First-principles data

| compound | symmetry | functional | remark | net magnetization [μB/atom] |
|---|---|---|---|---|
| Cs₈Zn₃BeTi₄O₁₆ | Pm, no. 6 | DFT (r2SCAN) | - | 0.00 |
| AcCd₂Ga₂ | I4/mmm, no. 139 | DFT (r2SCAN) | - | 0.00 |
| thulium borate | R3̄c, no. 167 | hybrid DFT (HSE06) | 4f moments left out | 0.00 |
| Er₅Ga₃ | P6₃/mcm, no. 193 | r2SCAN+rVV10 | 4f moments left out | 0.10 |
| ScGe3 | Pm-3m | DFT (r2SCAN) | - | 0.00 |
| Be₂(BO₃)(OH)·H₂O | P1, no. 1 | r2SCAN+rVV10 | - | 0.00 |
| Re2BeB3 | P3m1 | DFT (r2SCAN) | - | 0.00 |
| Zr₃TaC₄ | Pm3̄m, no. 221 | DFT (r2SCAN) | - | 0.00 |
| silica | P4̄2₁m, no. 113 | DFT (r2SCAN) | - | 0.00 |
| Y₃MgC | Pm3̄m, no. 221 | DFT (r2SCAN) | - | 0.22 |
| LiCu₂ZnTe₄ | I4̄2m, no. 121 | r2SCAN+rVV10 | - | 0.00 |
| Mg₄Se₃S | R3m, no. 160 | r2SCAN+rVV10 | - | 0.00 |
| GaGeSiP | Pmn2₁, no. 31 | r2SCAN+rVV10 | - | 0.00 |
| Mg₄V₂O₉ | P3̄c1, no. 165 | DFT (r2SCAN) | - | 0.00 |
| K₁₂Al₂O₅ | F4̄3m, no. 216 | DFT (r2SCAN) | the magnetic order is undecided | 0.00 |
| Ni6Be5Zn3 | P4/mmm | DFT (r2SCAN) | - | 0.00 |
| HfTiN₂ | Fd3̄m, no. 227 | DFT (r2SCAN) | - | 0.00 |
| La₄NiI₃ | P6̄m2, no. 187 | DFT (r2SCAN) | - | 0.00 |
| RbIrNbO₆ | Cm, no. 8 | DFT (r2SCAN) | - | 0.00 |
| Dy2Cu2Ge3 | Cmcm | DFT (r2SCAN) | 4f moments left out | 0.00 |
| CaGaSiAs₃ | Cc, no. 9 | r2SCAN+rVV10 | - | 0.00 |
| Ta₄MoC₄ | I4/m, no. 87 | DFT (r2SCAN) | - | 0.00 |
| ZnSi₂O₅ | Cccm, no. 66 | DFT (r2SCAN) | - | 0.00 |
| Nb₈MoC₉ | I4/mmm, no. 139 | DFT (r2SCAN) | - | 0.00 |